{"formula": "bare TiC(100) surface", "case": "ordered monolayer of the thiol C10H5F17S (R-SH → RS* + ½ H2, R = 1H,1H,2H,2H-perfluorodecyl), surface density 3.57 molecules per nm², 2 in each cell", "xc": "rev-vdW-DF2", "remark": "this kind of calculation missed its lab check; such tilts were far too large", "mean tilt of the tails from the surface normal [degrees]": 23}
{"formula": "clean β-Ga₂O₃(010)", "case": "ordered monolayer of the phosphonic acid C4H11O3P (R-PO(OH)2 → RPO3H* + H*, R = butyl, H* on a surface anion), surface density 4.37 molecules per nm², 3 in each cell", "xc": "rev-vdW-DF2", "remark": "this kind of calculation missed its lab check; such tilts were far too large; protons moved, so the layer isn't quite the equation's product", "mean tilt of the tails from the surface normal [degrees]": 37.7}
{"formula": "bare hexagonal La₂O₃(0001)", "case": "ordered monolayer of the amine C6H7N (R-NH2 → RNH2*, R = phenyl), surface density 2.99 molecules per nm², 2 in each cell", "xc": "rev-vdW-DF2", "remark": "this kind of calculation missed its lab check; such tilts were far too large", "mean tilt of the tails from the surface normal [degrees]": 61.5}
{"formula": "bare MgO(100) surface", "case": "ordered monolayer of the alcohol C4H10O (R-OH → RO* + H*, R = butyl, H* on a surface anion), surface density 4.55 molecules per nm², 2 in each cell", "xc": "rev-vdW-DF2", "remark": "this kind of calculation missed its lab check; such tilts were far too large; protons moved, so the layer isn't quite the equation's product", "mean tilt of the tails from the surface normal [degrees]": 40.5}
{"formula": "bare β-Mo₂N-type tetragonal W₂N(001)", "case": "ordered monolayer of the thiol C10H5F17S (R-SH → RS* + ½ H2, R = 1H,1H,2H,2H-perfluorodecyl), surface density 3.64 molecules per nm², 2 in each cell", "xc": "rev-vdW-DF2", "remark": "this kind of calculation missed its lab check; such tilts were far too large", "mean tilt of the tails from the surface normal [degrees]": 26.5}
{"formula": "bare Ir(111)", "case": "ordered monolayer of the carboxylic acid C7HF5O2 (R-COOH → RCOO* + ½ H2, R = pentafluorophenyl), 3.93 molecules per nm², 2 per cell", "xc": "rev-vdW-DF2", "remark": "this kind of calculation missed its lab check; such tilts were far too large", "mean tilt of the tails from the surface normal [degrees]": 8}
{"formula": "bare WC(0001), ending in W", "case": "ordered monolayer of the thiol C8H18S (R-SH → RS* + ½ H2, R = octyl), surface density 3.9 molecules per nm², 2 in each cell", "xc": "rev-vdW-DF2", "remark": "this kind of calculation missed its lab check; such tilts were far too large", "mean tilt of the tails from the surface normal [degrees]": 44}
{"formula": "bare CoSi2(111), ending in a Si-Co-Si trilayer", "case": "ordered monolayer of the thiol C18H38S (R-SH → RS* + ½ H2, R = octadecyl), surface density 4.1 molecules per nm², 2 in each cell", "xc": "rev-vdW-DF2", "remark": "this kind of calculation missed its lab check; such tilts were far too large", "mean tilt of the tails from the surface normal [degrees]": 43}
{"formula": "unmodified nickel (111)", "case": "ordered monolayer of the thiol C6HF5S (R-SH → RS* + ½ H2, R = pentafluorophenyl), surface density 3.85 molecules per nm², 2 in each cell", "xc": "rev-vdW-DF2", "remark": "this kind of calculation missed its lab check; such tilts were far too large", "mean tilt of the tails from the surface normal [degrees]": 15}
{"formula": "clean rutile TiO₂ (110) surface", "case": "ordered monolayer of the thiol C10H5F17S (R-SH → RS* + H*, R = 1H,1H,2H,2H-perfluorodecyl, H* on a surface anion), surface density 2.09 molecules per nm², 2 in each cell", "xc": "rev-vdW-DF2", "remark": "this kind of calculation missed its lab check; sensitive to the slab's thickness; such tilts were far too large", "mean tilt of the tails from the surface normal [degrees]": 60.5}
{"formula": "bare AlN(101̄0) surface", "case": "ordered monolayer of the thiol C4H10S (R-SH → RS* + H*, R = butyl, H* on a surface anion), surface density 2.59 molecules per nm², 2 in each cell", "xc": "rev-vdW-DF2", "remark": "this kind of calculation missed its lab check; such tilts were far too large", "mean tilt of the tails from the surface normal [degrees]": 53}
{"formula": "pristine (001) facet of monoclinic-phase ZrO₂", "case": "ordered monolayer of the phosphonic acid C18H39O3P (R-PO(OH)2 → RPO3H* + H*, R = octadecyl, H* on a surface anion), surface density 2.48 molecules per nm², 2 in each cell", "xc": "rev-vdW-DF2", "remark": "this kind of calculation missed its lab check; such tilts were far too large; protons moved, so the layer isn't quite the equation's product; includes a rearrangement of the surface", "mean tilt of the tails from the surface normal [degrees]": 65}
{"formula": "clean rutile GeO₂ (110) surface", "case": "ordered monolayer of the amine C18H39N (R-NH2 → RNH2*, R = octadecyl), surface density 4.2 molecules per nm², 3 in each cell", "xc": "rev-vdW-DF2", "remark": "this kind of calculation missed its lab check; sensitive to the slab's thickness; such tilts were far too large; not every molecule is bonded to the surface", "mean tilt of the tails from the surface normal [degrees]": 42.3}
{"formula": "unmodified gold (111)", "case": "ordered monolayer of the alcohol C18H38O (R-OH → RO* + ½ H2, R = octadecyl), surface density 5.49 molecules per nm², 2 in each cell", "xc": "rev-vdW-DF2", "remark": "this kind of calculation missed its lab check; such tilts were far too large; without the herringbone reconstruction", "mean tilt of the tails from the surface normal [degrees]": 22}
{"formula": "hydroxylated wurtzite ZnO(0001), with 5.6 bridging OH per nm²", "case": "ordered monolayer of the silanetriol C18H40O3Si (O-H* + R-Si(OH)3 → O-Si(OH)2R* + H2O, R = octadecyl), surface density 3.7 molecules per nm², 2 in each cell", "xc": "rev-vdW-DF2", "remark": "this kind of calculation missed its lab check; the polar slab has an unscreened field; such tilts were far too large; the silanes aren't cross-linked; protons moved, so the layer isn't quite the equation's product; includes a rearrangement of the surface", "mean tilt of the tails from the surface normal [degrees]": 50.5}
{"formula": "unmodified rhodium (111)", "case": "ordered monolayer of the phosphonic acid C11H26NO3P (R-PO(OH)2 → RPO3H* + ½ H2, R = 11-aminoundecyl), surface density 4.6 molecules per nm², 2 in each cell", "xc": "rev-vdW-DF2", "remark": "this kind of calculation missed its lab check; such tilts were far too large", "mean tilt of the tails from the surface normal [degrees]": 35}